Calculated properties

| Compound | System | Method | Remark | Change in vacuum level on surface modification, aligned to the potential in the slab interior [eV] |
|---|---|---|---|---|
| AlN(10-10) with one F on each top Al and one H on each top N, after 3.2 N per nm² are each replaced by 3 F | in-plane supercell area: 0.93 nm2 | rev-vdW-DF2//r2SCAN+rVV10 | a rebuilt layer, which a real surface needn't reach | 0.92 |
| GaN(0001) carrying 0.75 F per outermost Ga atom, with 2.9 N/nm² each replaced by 3 F | in-plane supercell area: 1.05 nm2 | rev-vdW-DF2//r2SCAN+rVV10 | a rebuilt layer, which a real surface needn't reach; the polar slab has an unscreened field | 0.20 |